Task: estimate the RPA@r2SCAN result for WB2 (space group Pmmn).
Answer: E<sub>f</sub> -0.34 eV per atom

Q: What does WC give for PbSi2CGe2 (space group P3m1) (+2% biaxial strain in the (11-20) plane)?
A: The density of states within about 0.2 eV of the Fermi energy is 0.074 states/eV per atom, the ΔE vs. the undeformed cell is 8.576 meV atom⁻¹ and the mean biaxial stress (tension positive) is 3.175 GPa.

Task: estimate the HSE06 result for tetragonal ordered GaP<sub>0.6</sub>Sb<sub>0.4</sub> (space group I-4m2, no. 119).
Answer: computed bandgap 1.24 eV

Q: What does r2SCAN give for rhombohedral ordered Cd<sub>0.5</sub>Hg<sub>0.5</sub>Te (space group R3m, no. 160) (remark: without LO-TO splitting)?
A: The highest Γ-point phonon frequency is 148 cm-1.

Task: estimate the r2SCAN result for trigonal NaCaLaBr<sub>6</sub> (space group P3, no. 143).
Answer: D<sub>calc</sub> 4.443 g cm⁻³, average nearest-neighbor distance 3.058 Å, cell length a 8.018 Å, lattice parameter c 4.573 Å and average Ca-site bond length (9 nearest neighbors) 3.144 Å

Q: What does LDA give for orthorhombic In<sub>4</sub>N<sub>2</sub>PAs (space group Pmm2, no. 25)?
A: The average volume per atom is 20.2 Å³/atom.

Q: What does PBEsol+D3(BJ) give for CdZn3S4 (space group P-43m)?
A: The E<sub>f</sub> is -0.80 eV per atom.

Q: What does r2SCAN give for LiScPtSn (space group F-43m)?
A: The m<sub>e</sub>* is 1.66 m_0.